Task: estimate the r2SCAN + SOC result for Mo2O11V2 (space group R-3m) (remark: The undoped crystal's own electrons and holes change the coefficient by 10 μV/K or more up to 10¹⁸ per cm³ at 600 K and up to 10¹⁹ at 900 K, and the second set's often at heavier doping and lower temperature too. Those values, of which some even have their sign reversed, hang on the gap, and on giving electrons and holes the same relaxation time. r2SCAN usually makes a gap too narrow. HSE06 gives these bands a gap of 1.74 eV).
Answer: number density of carriers of each sign without doping at 600 K 4.6e+16 cm⁻³ and number density of carriers of each sign without doping at 900 K 2.2e+18 cm⁻³

Q: What does HSE06 + SOC give for GaSe (space group P-6m2)?
A: The number density of carriers of each sign without doping at 900 K is 7.5e+14 cm⁻³.

Task: estimate the r2SCAN + SOC result for ullmannite-type IrSbSe.
Answer: number density of carriers of each sign without doping at 900 K 8.7e+16 cm⁻³

Q: What does HSE06 + SOC give for Cu4HfTe4 (space group I-42m)?
A: The number density of carriers of each sign without doping at 900 K is 1.6e+15 cm⁻³.